r²SCAN predicts that LuVN2 in R-3m has a magnetic moment of 0.00 μB per atom.